Computed values

Compound	Symmetry	Case	Theory	Strain energy [meV atom⁻¹]	Uniaxial stress (+ tensile, − compressive) [GPa]
Ge3Si11	R3m	[0001] axis strained uniaxially by -0.5%	revTPSS	0.288	-0.858